First-principles data

| Compound | Symmetry | Case | Method | Remark | E_surf [J m-2] |
|---|---|---|---|---|---|
| SnVTi | No. 139 | (001) surface plane, thickness t = 21.4 Å | LDA | doubtful: it includes the strain energy of another functional's geometry | 1.0 |
| Ru2WSi | No. 123 | (110) surface plane, thickness t = 6.0 Å | r2SCAN+SOC | - | 2.7 |
| triclinic WCuO4 | - | (110) surface plane, thickness t = 10.3 Å | HSE | not the ground state | 0.7 |
| Ga2TiF8 | No. 12 | (010) surface plane, thickness t = 6.9 Å | r2SCAN+SOC | doubtful: it includes the strain energy of another functional's geometry | 0.3 |